At the r2SCAN+rVV10 level, the band of the antisymmetric deformation of CH3 bonded to O (6 modes per cell) at the reacting site after the step O-H* + Si(nPr)(OMe)3 → O-Si(OMe)3* + C3H8 on hydroxylated α-cristobalite SiO2(101) (single silanols, 4.9 OH/nm²) (1.6 nm² cell) (remark: such values missed their lab check in r2SCAN+rVV10; the product may have lower forms) shows a lowest harmonic frequency in the band of 1480 cm-1 and a maximum harmonic wavenumber among the band's modes of 1497 cm-1.